First-principles data

Q: What does GGA-PBEsol give for BaO6SrTiZr (space group Pm) ((1,1) superlattice)?
A: The highest zone-centre vibration of the computed cell is 745.3 cm⁻¹.

Q: What does GGA-PBEsol give for scandium aluminate (ScAlO3) (space group Pm-3m)?
A: The highest zone-centre vibration of the computed cell is 880.1 cm⁻¹, the Poisson's ratio (Hill average) is 0.236, the longitudinal speed of sound in a polycrystal is 9.756 km/s, the transverse speed of sound in a polycrystal is 5.737 km/s and the elastic Debye temperature is 896.3 K.
Experiment gives ScAlO3 (Pnma) a longitudinal speed of sound of 9.25 km/s (polycrystal, bulk density 4.15 g/cm3). Experiment gives ScAlO3 (perovskite, Pnma) a transverse speed of sound of 5.72 km/s (isotropic aggregate).

Task: estimate the PET-OMat-S (machine-learned potential) result for Na2S3Sb2Te (space group Cm).
Answer: highest zone-centre vibration of the computed cell 284.8 cm⁻¹

Q: What does PBE+D3(BJ) give for S3SeW2 (space group P3m1)?
A: The highest zone-centre vibration of the computed cell is 430.4 cm⁻¹.

Task: estimate the PET-OMAD-S (machine-learned potential) result for AsNaSe2 (space group Cm).
Answer: highest zone-centre vibration of the computed cell 279.2 cm⁻¹

Task: estimate the SevenNet-0 (machine-learned potential) result for yttrium tantalate (YTaO4) (space group I-4m2).
Answer: highest zone-centre vibration of the computed cell 690.8 cm⁻¹

Task: estimate the PET-OMat-S (machine-learned potential) result for CoPd3SSeTe2 (space group P3m1) ((1,1) superlattice).
Answer: highest zone-centre vibration of the computed cell 201.4 cm⁻¹

Task: estimate the GGA-PBE result for CdHgSe4Zn2 (space group P3m1) ((1,1) superlattice).
Answer: highest zone-centre vibration of the computed cell 216.6 cm⁻¹

Q: What does PBE+D3(BJ) give for CsNaS (space group P4/nmm)?
A: The highest zone-centre vibration of the computed cell is 218.8 cm⁻¹.

Task: estimate the PET-OMat-S+D3(BJ) (machine-learned potential) result for Ba6Bi2NP (space group P-3m1) ((1,1) superlattice).
Answer: highest zone-centre vibration of the computed cell 349.4 cm⁻¹

Task: estimate the PBE+D3(BJ) result for MoWS2Se2 (space group P-6m2) (1 + 1 superlattice).
Answer: highest zone-centre vibration of the computed cell 455.4 cm⁻¹, hole mass (harmonic mean over directions) 0.750 m_e, shear modulus (Hill average) 46.41 GPa, Young's modulus (Hill average) 111.0 GPa, elastic constant C11 218.6 GPa and elastic constant C12 45.44 GPa

Task: estimate the SevenNet-l3i5 (machine-learned potential) result for KLiO6Ta2 (space group R3).
Answer: highest zone-centre vibration of the computed cell 920.6 cm⁻¹

Q: What does GFN1-xTB (tight binding) give for Al2As3Ga2Sb (space group P3m1) ((2,2) superlattice)?
A: The highest zone-centre vibration of the computed cell is 336.3 cm⁻¹.

Task: estimate the PET-OMat-S (machine-learned potential) result for Ge2PdPt3Si2 (space group Pm) ((1,1) superlattice).
Answer: highest zone-centre vibration of the computed cell 356.3 cm⁻¹

Task: estimate the LDA result for hafnium titanate (HfTiO4) (space group I-4m2) ((1,1) superlattice).
Answer: highest zone-centre vibration of the computed cell 702.6 cm⁻¹

Q: What does PET-MAD-S 1.6 (machine-learned potential) give for Ag2In5Sn (space group P4mm)?
A: The highest zone-centre vibration of the computed cell is 117.9 cm⁻¹.

Q: What does PBE+D3(BJ) give for SSeW (space group P-6m2)?
A: The highest zone-centre vibration of the computed cell is 424.0 cm⁻¹.

Q: What does PET-OMat-S (machine-learned potential) give for B2CdLi (space group P-6m2) ((1,1) superlattice)?
A: The highest zone-centre vibration of the computed cell is 1295 cm⁻¹.

Task: estimate the PET-OMAD-S (machine-learned potential) result for AgAlSSe (space group I212121) ((1,1) superlattice).
Answer: highest zone-centre vibration of the computed cell 416.8 cm⁻¹

Task: estimate the SevenNet-0 (machine-learned potential) result for C2GePb4Sn (space group P3m1) ((1,1) superlattice).
Answer: highest zone-centre vibration of the computed cell 431.4 cm⁻¹

Q: What does PET-OMat-S (machine-learned potential) give for Al4CuNiRhRu (space group Pmm2) ((1,1) superlattice)?
A: The highest zone-centre vibration of the computed cell is 358.9 cm⁻¹.

Task: estimate the GGA-PBEsol result for lanthanum yttrium oxide (LaYO3) (space group P3m1) ((1,1) superlattice).
Answer: highest zone-centre vibration of the computed cell 492.2 cm⁻¹

Task: estimate the GGA-PBE result for Ge2SiTi (space group P-4m2).
Answer: highest zone-centre vibration of the computed cell 320.2 cm⁻¹

Task: estimate the SevenNet-l3i5 (machine-learned potential) result for HfNTi (space group Cmmm) ((1,1) superlattice).
Answer: highest zone-centre vibration of the computed cell 497.2 cm⁻¹

Q: What does PET-OMat-S (machine-learned potential) give for Ti4Al2BiSb (space group Pmmm) (1 + 1 superlattice)?
A: The highest zone-centre vibration of the computed cell is 292.1 cm⁻¹.

Q: What does PET-OMat-S (machine-learned potential) give for GeSSnTe (space group P4mm)?
A: The highest zone-centre vibration of the computed cell is 259.8 cm⁻¹.